Task: estimate the transition-state theory on rev-vdW-DF2//r²SCAN+rVV10 result for the reaction O-H* + HBpin → O-B(pin)* + H2 (HBpin = pinacolborane) on amorphous SiO2 with 4.1×10¹⁴ OH/cm² (1.45 nm² cell, gas at 10 Pa) (remark: not checked against measurements; one patch of a glass that a learned potential made; the slab has a lower form).
Answer: common logarithm of k_des in s⁻¹ for the volatile product at 250 °C 13.0